DFT results

Compound	Symmetry	Case	Theory	Remark	Result
reaction of MoCl$_4$ with Si$_2$Cl$_6$ to form Mo(SiCl$_3$)Cl$_3$ and SiCl$_4$ in the gas phase	-	-	transition-state theory with Eckart tunneling on ωB97M-V//ωB97X-D3(BJ)	not checked against measurements	log10 of the reaction probability per collision (100 °C, high-pressure limit) -31.4; log10 of the reaction probability per collision (200 °C, high-pressure limit) -26.0; log10 of the reaction probability per collision (300 °C, high-pressure limit) -22.5; log10 of the reaction probability per collision (400 °C, high-pressure limit) -20.0
freestanding (100)-oriented HfO$_2$ thin film 6 cation layers thick, cut from the ferroelectric orthorhombic Pca2_1 phase	-	polar axis [001], bare (1×2) slab, 2 Nd on Hf sites and 1 oxygen vacancy per 51 Å², dopants in the 2nd cation layer	LDA on r2SCAN+rVV10 geometries	not checked against measurements; the doped film is only metastable	solution energy (taking up hexagonal Nd2O3 and giving off monoclinic HfO2) 0.509 eV per Nd; change on doping in the vacuum-level step (face near the dopants minus far face) -0.89 eV
pristine palladium (111) substrate	-	surface Pd atom (bonded to 9 Pd, and to Cl of the adsorbate; level with the adsorbate-free surface's top heavy atom; one of 6 alike) beside reacted Si2Cl6 (split into Cl3Si (on Pd), 2 × Cl (on Pd) and ClSi (on Pd)), surface coverage 0.95 nm⁻²	r2SCAN on r2SCAN+rVV10 geometries	other products may be lower	Bader charge of Pd (ground state) 0.08 e; Bader charge of Pd (with the core hole, counting its charge) 0.25 e; range of the initial-state Pd 3d5/2 shifts over the like atoms (highest less lowest) 0.22 eV
decomposition of N$_2$H$_4$* to NH$_2$NH* + H* over Rh(111) in the presence of coadsorbed cyclopentadienyl (Cp) at 1.3 nm⁻²	-	simulation cell of 1.57 nm² in the surface plane	rev-vdW-DF2	this method missed its lab check on clean surfaces' barriers; any barrier to entering the layer is left out	energy of the transition state relative to the gas-phase reactant -0.55 eV
HfZrO4	Pc	Ta on Hf's site next to interstitial H, an ordered alloy, in its lowest form at each charge	HSE06	the supercell may bias an open shell's anisotropy; not checked against measurements	change in formation energy at a hydrostatic volume change of -1.5% (charge -1, Fermi level at the valence band top) 32 meV; change in formation energy at a hydrostatic volume change of +1.5% (charge -1, Fermi level at the valence band top) -35 meV; change in formation energy at -2% biaxial strain in the (001) plane (charge -1, Fermi level at the valence band top) -173 meV; change in formation energy at -1% strain under uniaxial stress along [100] (charge -1, Fermi level at the valence band top) -52 meV; change in formation energy at +1% strain under uniaxial stress along [100] (charge -1, Fermi level at the valence band top) 41 meV
atomic F adsorbed on Al-terminated Al3Ta(110) precovered with 9.3 C per nm²	-	1.4 nm² cell	optB88-vdW//rev-vdW-DF2	the same calculation in rev-vdW-DF2 missed its lab check on clean surfaces; the surface itself rearranges; the layer rearranges into a lower form than its reference; the search may have missed a lower arrangement of the layer; may include a further rebuilding of the surface	adsorption energy (negative if bound) -6.82 eV; change in adsorption energy from the clean surface (positive if weaker) -1.23 eV
sublimation Ti2(hmds)2(C3H9NSi)2(NMe2)2(s) → Ti2(hmds)2(C3H9NSi)2(NMe2)2(g) (C3H9NSi has SMILES C[Si](C)(C)[N-2])	-	molecular crystal, SG C2/c, 2 f.u./primitive cell	r2SCAN+rVV10//rev-vdW-DF2	the same calculation in rev-vdW-DF2 missed its lab check on differences between like compounds	static sublimation energy (no vibrations) 180.8 kJ/mol; sublimation enthalpy at 298 K (estimated as the static energy minus 2RT) 175.9 kJ/mol
amorphous In-Ga oxide (In:Ga = 1:2)	-	O atom (neighbours Ga at 1.78 Å (which has 4 O), Ga at 1.79 Å (4 O); 3.12 Å from the defect) at an O vacancy (charge +2; the missing O was bonded to 2 In and 1 Ga; nearest metals In at 2.2 Å, In at 2.3 Å, Ga at 2.8 Å, Ga at 3.3 Å and Ga at 3.5 Å), 1 eV broadening, energy scale calibrated to ZnO's measured peak	r2SCAN with half a core hole	such values missed their lab check; a learned potential made the glass; includes a lasting rearrangement of the glass	onset of the O K-edge absorption (where the cross-section reaches 0.25 Mb) 532.22 eV; centroid of the O K-edge absorption (over 528 to 548 eV) 538.86 eV; peak energy of the O K-edge absorption (1st of 3 peaks) 534.6 eV; peak energy of the O K-edge absorption (2nd of 3 peaks) 537.3 eV; peak energy of the O K-edge absorption (3rd of 3 peaks) 546.5 eV